First-principles data

DFT-PBEsol predicts that the (101̄0) facet of TiNb₂C in P6₃/mmc (8.0 Å slab) has a γ_surf of 2.75 J m⁻².